First-principles data

According to r²SCAN+rVV10, the etch step *MoF3 + *F → MoF4(g) (the Mo is an adatom, and takes F from the terrace) on Mo(110) with 8.0 F per nm² on its terrace (1.12 nm² cell) has a Bader charge of the reacting F at the TS of -0.73 e.
According to r²SCAN+rVV10, the ligand transfer F* + AlCl(CH3)2 → CH3* + AlFCl(CH3), which hands CH3 to a top Al atom (originally bonded to 5 F) on amorphous-state AlF3 (1.39 nm^2 surface supercell) (remark: one site of one small amorphous model) has a Bader charge of the reacting F at the TS of -0.92 e and a Bader charge of the reacting C at the TS of -0.71 e.